DFT (r2SCAN) run on (001)-oriented Eu₃Pd₃ZnAs₄ surface [Pmmm] finished: surface energy = 0.94 J m-2
DFT (r2SCAN) run on (101̄4)-oriented Sr₂ZnSn₃ surface [P6₃/mmc] finished: surface energy = 0.66 J m-2
DFT (r2SCAN) run on (110)-oriented double perovskite Ba₂ScNbO₆ surface finished: surface energy = 1.33 J m-2
DFT (r2SCAN) run on (001)-oriented Ca₄NiCo₃Si₈O₂₄ surface [P1] finished: surface energy = 0.95 J m-2
r2SCAN+rVV10 run on (011)-oriented POClF₂ surface [Pnma] finished: surface energy = 0.11 J m-2
DFT (r2SCAN) run on Ca2SiB2O7 [P-421m], (100) surface finished: surface energy = 0.95 J m-2
r2SCAN+rVV10 run on (100)-oriented SbSeBr surface [Pnma] finished: surface energy = 0.22 J m-2
DFT (r2SCAN) run on ZrTa2B6 [P6/mmm], (0001) surface finished: surface energy = 3.04 J m-2